Simulation summary

Fe at the Si position (FeSi) in 3C-silicon carbide (net spin 4 μB at charge 0 and 5 μB at charge -1) was studied in HSE06 hybrid DFT, where its mass-weighted displacement ΔQ between the charge states (0/-1) equals 0.62 amu^½ Å and its largest displacement of an atom between the charge states (0/-1) equals 0.05 Å.